Calculated properties

According to r²SCAN, ZnSnF4 (C2/c) has a heat of formation of -2.4 eV per atom.
At the r²SCAN level, Pd5InSb (P4/mmm) shows a heat of formation of -0.5 eV per atom.
According to r2SCAN+rVV10, ordered Ca3Sb1.5P0.5 (P2_1/c) has a heat of formation of -1.2 eV per atom.
According to r²SCAN, La2IrAu (P21/m) has a heat of formation of -0.9 eV per atom.
According to r²SCAN, Y2Ti4In3C3 (C2/c) has a heat of formation of -0.7 eV per atom.
At the r²SCAN level, La2IrZn (P2_1/m) shows a heat of formation of -0.6 eV per atom.
According to r²SCAN, Sr2CaPd3Pt6 (R-3m) has a heat of formation of -0.7 eV per atom.
At the r2SCAN+rVV10 level, FrLiCdSe2 (I-4m2) shows a heat of formation of -1.2 eV per atom.
According to r²SCAN, Sc4Pd5In (P4/mmm) has a heat of formation of -0.9 eV per atom.
According to r²SCAN, Ta3Nb4Mo4 (C2/m) has a heat of formation of -0.1 eV per atom.
According to r2SCAN+U+rVV10, KCdCo2Br8 (P1) has a heat of formation of -0.8 eV per atom.
At the r2SCAN+U+rVV10 level, NaIn3Cr2Cl9 (C2/m) shows a heat of formation of -1.3 eV per atom.
According to r²SCAN, BaZn2AlSn (I4mm) has a heat of formation of -0.4 eV per atom.
According to r2SCAN+U+rVV10, Mo2OF8 (C2/m) has a heat of formation of -2.5 eV per atom.
At the r²SCAN level, ZrTi5 (Cmmm) shows a heat of formation of 0.1 eV per atom.
According to r²SCAN, SrNiPdGa (R3m) has a heat of formation of -0.5 eV per atom.
At the r²SCAN level, Y2HfPt3Si4 (P-4m2) shows a heat of formation of -1.1 eV per atom.
According to r2SCAN+U, Yb2CuOsO6 (C2/m) has a heat of formation of -2.2 eV per atom.
At the r²SCAN level, LaAlO3 (P-1) shows a heat of formation of -3.5 eV per atom. As measured, LaAlO3 (perovskite, R-3c) has a formation enthalpy of -1801.6 kJ/mol (298 K).
According to r²SCAN, Lu(BH4)3 (Fm-3c) has a heat of formation of -0.3 eV per atom.
At the r2SCAN+rVV10 level, C13H13AgN2O2S (P-1) shows a heat of formation of -0.1 eV per atom.
At the r²SCAN level, Ca2Pd2Ag3 (C2/m) shows a heat of formation of -0.4 eV per atom.
At the r2SCAN+rVV10 level, Rb2LiPS4 (P-1) shows a heat of formation of -1.2 eV per atom.
At the r2SCAN+U+rVV10 level, TlCaVCl6 (P312) shows a heat of formation of -1.8 eV per atom.